First-principles data

1. trigonal Ga4TeSeS2 (space group P3m1, trigonal), 2 + 2 superlattice: PET-OMat-S+D3(BJ) (machine-learned potential) volume 24 Å³ per atom
2. silicon monophosphide, sheet, two layers, parallel, P over P: HSE06+D3 lattice constant a 3.497 Å, mean distance to the nearest neighbour 2.253 Å, height between the outermost atoms 12.70 Å, spacing of the two layers' centres 8.340 Å
3. K2Rh2SeS3 (space group Cm): r2SCAN meta-GGA formation energy -0.9 eV per atom
4. LaLuV2O8 (space group P2/c), 2 + 2 superlattice: r2SCAN meta-GGA volume 14 Å³ per atom
5. rhombohedral CoPdMnNi (space group R3m, rhombohedral), 1 + 1 superlattice: DFT (PBEsol) (remark: doubtful) density 10.06 g/cm³, mean distance to the nearest neighbour 2.443 Å, lattice constant a 2.544 Å, lattice constant c 24.66 Å, mean distance from Ni to its 12 nearest neighbours 2.545 Å, mean distance from Mn to its 12 nearest neighbours 2.526 Å
6. HfLi2AgAuHg (space group Pc), 2 + 2 superlattice: HSE06 hybrid DFT calculated band gap 0.0 eV
7. ZrNbMo2Si2 (space group Pmn21): DFT-LDA (remark: doubtful: it includes the strain energy of another functional's geometry) formation energy -0.6 eV per atom
8. Pb2Bi2S5, sheet, two layers, turned 180°, S over a deeper S: r2SCAN+rVV10 electron affinity 5.2 eV